DFT results

Crystal, Space group, Functional, Result
Li8CeO6, R-3, r²SCAN, splitting between the lowest and second-lowest conduction bands 0.21 eV; hole effective mass mp* 2.8 m_e; hole density-of-states effective mass 8.7 m_e; effective density of states in the valence band at 300 K 6.4e+20 per cm³; splitting of the top two valence bands 0.06 eV
KCeNbO5, #15, r²SCAN, splitting between the lowest and second-lowest conduction bands 0.00 eV; hole effective mass mp* 1.7 m_e; hole density-of-states effective mass 5.8 m_e; effective density of states in the valence band at 300 K 3.5e+20 per cm³; splitting of the top two valence bands 0.58 eV
K2Ce(PO4)2, I41/amd, r²SCAN, splitting between the lowest and second-lowest conduction bands 0.00 eV; hole effective mass mp* 2.5 m_e; hole density-of-states effective mass 8.1 m_e; effective density of states in the valence band at 300 K 5.8e+20 per cm³; splitting of the top two valence bands 0.00 eV
PbCeF6, #13, r²SCAN, splitting between the lowest and second-lowest conduction bands 0.00 eV; hole effective mass mp* 1.4 m_e; hole density-of-states effective mass 1.6 m_e; effective density of states in the valence band at 300 K 4.9e+19 per cm³; splitting of the top two valence bands 0.16 eV
Na2BaCeF8, #119, r²SCAN, splitting between the lowest and second-lowest conduction bands 0.00 eV; hole effective mass mp* 5.9 m_e; hole density-of-states effective mass 8.4 m_e; effective density of states in the valence band at 300 K 6.1e+20 per cm³; splitting of the top two valence bands 0.02 eV
Ba2LaF7, #8, r²SCAN, splitting between the lowest and second-lowest conduction bands 0.00 eV; hole effective mass mp* 6.7 m_e; hole density-of-states effective mass 19 m_e; effective density of states in the valence band at 300 K 2.1e+21 per cm³; splitting of the top two valence bands 0.22 eV
K2Ce(NO3)6, #14, r²SCAN, splitting between the lowest and second-lowest conduction bands 0.00 eV; hole density-of-states effective mass 24 m_e; effective density of states in the valence band at 300 K 2.9e+21 per cm³; splitting of the top two valence bands 0.00 eV
uranyl fluoride, #166, r2SCAN+rVV10, splitting between the lowest and second-lowest conduction bands 0.00 eV; hole effective mass mp* 4.4 m_e; hole density-of-states effective mass 4.5 m_e; effective density of states in the valence band at 300 K 2.4e+20 per cm³; splitting of the top two valence bands 1.11 eV